Simulation summary

When AlMn₆Nb₂Ti₃ in P-3m1 (double counting: fixed, bands: r2scan, kelvin: 600) is calculated with r²SCAN+DMFT at 600 K with a fixed double counting, paramagnetic, the DMFT gap in the paramagnetic phase is 0.0 eV, the DMFT mass enhancement is 1.34, the γ_DMFT per f.u. is 33.8 mJ/(mol K²), the DMFT long-time local moment along one axis in the paramagnetic state, maximum over sites is 0.34 Bohr magnetons and the largest unscreened (instantaneous) local moment along one axis within DMFT is 1.98 Bohr magnetons.
We ran PBEsol+DMFT at 600 K with a fixed double counting, paramagnetic on Nb₄TiTe₂S₆ in P6₃/mmc (double counting: fixed, kelvin: 600) and found that its DMFT gap in the paramagnetic phase is 0.0 eV, its DMFT mass enhancement is 2.10, its γ_DMFT per f.u. is 22.7 mJ/(mol K²), its DMFT long-time local moment along one axis in the paramagnetic state, maximum over sites is 0.77 Bohr magnetons and its largest unscreened (instantaneous) local moment along one axis within DMFT is 1.70 Bohr magnetons.
When Ba3Sc2V2P2O5 in I4/mmm (double counting: following, bands: r2scan, kelvin: 600) is calculated with r²SCAN+DMFT at 600 K, paramagnetic, the DMFT gap in the paramagnetic phase is 0.0 eV, the long-time μ_loc (DMFT) is 1.12 Bohr magnetons and the instantaneous local moment (DFT+DMFT) is 2.11 Bohr magnetons.
When Co₃Fe₃LiAsP₃ in P-6m2 (double counting: fixed, kelvin: 600) is calculated with PBEsol+DMFT at 600 K with a fixed double counting, paramagnetic, the DMFT gap in the paramagnetic phase is 0.0 eV, the DMFT mass enhancement is 2.00, the γ_DMFT per f.u. is 51.9 mJ/(mol K²), the DMFT long-time local moment along one axis in the paramagnetic state, maximum over sites is 0.90 Bohr magnetons and the largest unscreened (instantaneous) local moment along one axis within DMFT is 1.92 Bohr magnetons.